Computed values

crystal  system  theory  remark  ¹⁷O quadrupole coupling C_Q (eQV_zz/h) [MHz]
amorphous InGaZnO4 (cooled at 270 K/ps)  O atom (bonded to 1 In and 2 Zn; 3.41 Å from the defect) at an O vacancy holding one H (charge -1; as H on metal; the missing O was bonded to 1 In, 1 Ga and 2 Zn; nearest metals Ga at 1.9 Å, Zn at 2.4 Å, Zn at 2.5 Å, In at 2.9 Å and Ga at 3.4 Å)  HSE06 on r2SCAN geometries  such values missed their lab check; a learned potential made the glass; it may ionize in a larger cell; metals trap two of the electrons, and in HSE06 such forms are almost never as stable as charge +1  4.93